Within HSE06, an interstitial Mn atom complexed with an Au substitutional in c-Si (charge +1, spin 3/2, about C3v symmetry, nucleus: Mn with 9 Si at 2.51 to 2.77 Å and 1 Au at 2.57 Å, part of the defect and with the most spin) (remark: may be spin-contaminated; sensitive to the k-mesh) is found to have a net spin on the atom (in its Voronoi cell) of 4.098 electrons, a net s spin on the atom (in its PAW sphere) of 0.039 electrons, a net p spin on the atom (in its PAW sphere) of 0.029 electrons and a net d spin on the atom (in its PAW sphere) of 3.919 electrons. Within r2SCAN on HSE06 geometries, N on O's site next to Zr on Hf's site in monoclinic HfO2 (space group P21/c) (charge 0, spin 1/2, on the O site with 3 Hf at a mean 2.08 Å, about C1 symmetry, nucleus: Hf with 6 O at 2.04 to 2.23 Å and 1 N at 2.10 Å, 2.1 Å from the atom with the most spin) (remark: this charge is never the stable one) is found to have a net spin on the atom (in its Voronoi cell) of -0.004 electrons.